First-principles data

At the r2SCAN with half a core hole level, an O atom (neighbours In at 2.10 Å (which has 5 O), In at 2.22 Å (6 O), In at 2.24 Å (5 O), In at 2.39 Å (6 O)) in amorphous InGaZnO4 (defect-free, quenched sample 2, 1 eV broadening, energy scale calibrated to ZnO's measured peak) (remark: such values missed their lab check; a learned potential made the glass) shows an E$_{onset}$ (O K-edge, σ = 0.25 Mb) of 531.47 eV, a center of gravity of the O K-edge absorption from 528 to 548 eV of 538.07 eV, an O K-edge XANES peak energy (peak 1 of 4) of 533.5 eV, an O K-edge absorption peak energy (2nd of 4 peaks) of 537.4 eV, an oxygen K-edge NEXAFS peak position (3rd peak out of 4) of 539.5 eV and an O K-edge XANES peak energy (peak 4 of 4) of 545.9 eV.
At the scalar-relativistic LDA level, a single gas-phase pair of neutral Ne and Ba atoms (ΔE = E$_{pair}$ − ΣE_atom, lowest electronic state identified) (remark: not checked against measurements) shows an interatomic potential at 0.6 Å of 615.4 eV, an interatomic potential at 0.7 Å of 379.7 eV, an interatomic potential at 0.8 Å of 232.1 eV, an interatomic potential at 0.9 Å of 143.0 eV, an interatomic potential at 1 Å of 90.35 eV and an interatomic potential at 1.1 Å of 59.05 eV.
According to ωB97M-V//ωB97X-D3(BJ), gaseous SiHCl2 (name: dichlorosilyl radical) (remark: not checked against measurements) has an IP_vert of 8.82 eV, a vertical EA of 1.51 eV and an anion vertical detachment energy of 3.11 eV.
At the RPBE on rescaled r2SCAN geometries level, C at a vacancy trap site in columbium (Im$\bar{3}$m, cubic) (vacancies in thermal equilibrium, CH$_{4}$ and H$_{2}$ partial pressures of 1 bar each, neglecting compound formation) (remark: not checked against measurements) shows a log₁₀ c$_{eq}$ (dissolved C atoms per host atom, T = 100 °C) of -26.4, a log₁₀ c$_{eq}$ (dissolved C atoms per host atom, T = 400 °C) of -11.7 and a log₁₀ c$_{eq}$ (dissolved C atoms per host atom, T = 800 °C) of -4.6.
According to r2SCAN+rVV10//rev-vdW-DF2, solid Ti(hmds)(C5H5)Cl2 (molecular crystal in the P$\bar{1}$ structure, primitive cell of 2 formula units) (remark: the same calculation in rev-vdW-DF2 missed its lab check on differences between like compounds) has a vibrationless sublimation energy Δ$_{sub}$E at 0 K of 124.4 kJ/mol and a Δ$_{sub}$H at 298 K (approximated by static Δ$_{sub}$E − 2RT) of 119.4 kJ/mol.
At the ωB97X-D3(BJ) level, gaseous IrMe(CO)4⁻ (doublet, anion of: tetracarbonyl(methyl)iridium) shows an Ir Hirshfeld charge of 0.00 e, a total Hirshfeld charge of the methyl group of -0.23 e, a minimum Hirshfeld fragment charge of one carbonyl ligand of -0.36 e, a maximum Hirshfeld ligand charge q$_{max}$(CO) of -0.13 e, an Ir Hirshfeld spin population of 0.17 and a methyl Hirshfeld spin population of 0.06.
According to transition-state theory on optB88-vdW//r2SCAN+rVV10, the reaction O-H* + Ru(acac)3 → O-Ru(acac)2* + Hacac (Ru(acac)3 = tris(acetylacetonato)ruthenium) at a full inhibitor layer of acetic acid (bound by AcOH + OH* → C2H3O2* + H2O; 3.4 per nm²) on amorphous SiO$_{2}$ surface bearing 4.1 OH groups per nm² (1.45 nm² surface unit cell, gas-phase pressure of 10 Pa) (remark: not checked against measurements; an unconfirmed saddle; one patch of a glass that a learned potential made; the slab has a lower form; with estimated vibrations) has a log10 k$_{r}$ (reverse reaction, k$_{r}$ in s⁻¹) at 250 °C of 7.6 and a base-10 logarithm of the reactive sticking coefficient, 250 °C of -17.1.
At the harmonic transition-state theory on optB88-vdW//rev-vdW-DF2 level, AlH$_{2}$Cl* dissociation to AlH$_{2}$* + Cl* at the (111) surface of copper (remark: the same calculation in rev-vdW-DF2 missed its lab check on barriers) shows a log10 of the rate constant of the forward reaction in s⁻¹ at 200 °C of 7.5, a log10 of the rate constant of the forward reaction in s⁻¹ at 300 °C of 8.4, a log10 of the rate constant of the forward reaction in s⁻¹ at 400 °C of 9.1, a common logarithm of the rate constant of the back reaction in s⁻¹ per site, at 300 °C and unit coverages of 12.1 and a log₁₀ of the surface reaction probability per collision from the gas phase at 300 °C of 0.0.
According to HSE06 (relaxed in HSE06) + transition-state theory with r2SCAN prefactors, oxygen vacancy (V_O) in amorphous indium gallium oxide with In:Ga = 2:1 (model 4 (180 atoms/cell)) (remark: a learned potential made the glass; not checked against measurements) has an E$_{a}$(D) of the defect (q = +2, 100–400 °C) of 1.47 eV and a log10 of the pre-exponential factor of the diffusion coefficient in cm²/s, q = +2, from 100 to 400 °C of -0.9.
At the B2GP-PLYP-D3(BJ)//ωB97X-D3(BJ) level, the gas-phase ion-pair formation e⁻ + Mo(NtBu)(NMe2) → Mo(NtBu)⁺ + NMe2⁻ + e⁻ (remark: not checked against measurements; spin-contaminated) shows a thermodynamic threshold (T = 0 K) of 9.21 eV.
According to r2SCAN+rVV10, the reaction Si-H + NH3 → Si-NH2 + H2 of one molecule with one Si-H bond in hydrogenated amorphous silicon nitride (SiN:H) with 20% H (modelled as Si44N62H26) (at one 1.48 Å bond picked for a low transition state, with the attacked Si bonded to H at 1.48, N at 1.72, N at 1.73 and N at 1.75 Å, and the leaving H to 1 Si) (remark: the glass is a bond-switching model) has a zero-point vibrational energy correction for the pre-reactive complex with respect to the separated molecule and glass of 0.14 eV and a ZPE-corrected minus uncorrected reaction energy (relative to the free gas and the empty glass, by-product released to the gas phase) of -0.18 eV.
According to r2SCAN+rVV10//rev-vdW-DF2, the reaction Co(CH2CHCH2)* + O* → Co* + CH2CHCH2O* on Co(0001) (remark: the same calculation in rev-vdW-DF2 missed its lab check; the saddle is only one stage's, and another may be higher; DFT didn't follow the whole path) has an activation barrier with respect to the separately adsorbed reactants of 1.64 eV.
At the r2SCAN level, wurtzite-type Al$_{0.83}$Sc$_{0.17}$N with gadolinium substituted on 12.5% of the cation sites (stress-free, Al$_{34}$Sc$_{8}$Gd$_{6}$N$_{48}$ SQS supercell, one configuration) shows an open-circuit LA velocity along c, v$_{L}$^D of 8.08 km/s.
At the rev-vdW-DF2 level, an ordered monolayer of the phosphonic acid C6H6F9O3P (R-PO(OH)2 → RPO3H* + H*, R = 1H,1H,2H,2H-perfluorohexyl, H* on a surface anion) on bare m-HfO$_{2}$($\bar{1}$11) surface (remark: this kind of calculation missed its lab check; at one density or more, protons moved, so the layer isn't quite the equation's product) shows a packing density with the lower energy per molecule (2.29 vs. 3.44) of 2.29 molecules/nm².
At the scalar-relativistic LDA level, a single gas-phase pair of neutral Ge and Mo atoms (ΔE = E$_{pair}$ − ΣE_atom, lowest electronic state identified) (remark: not checked against measurements) shows an interatomic potential at 0.3 Å of 8488.1 eV, an interatomic potential at 0.35 Å of 5706.6 eV, an interatomic potential at 0.4 Å of 3944.6 eV, an interatomic potential at 0.45 Å of 2834.0 eV, an interatomic potential at 0.5 Å of 2087.5 eV and an interatomic potential at 0.6 Å of 1097.9 eV.
According to r2SCAN, a Ti atom (bonded to 5 N at 2.08 to 2.13 Å and 1 O at 2.13 Å; in the electrode's outer plane) in a stack of non-crystalline ZrO$_{2}$ confined between the (001) faces of two TiN electrodes (remark: one small model of the interface; the stack has a lower, rebuilt form) has a Bader charge on Ti in the ground state of 1.93 e.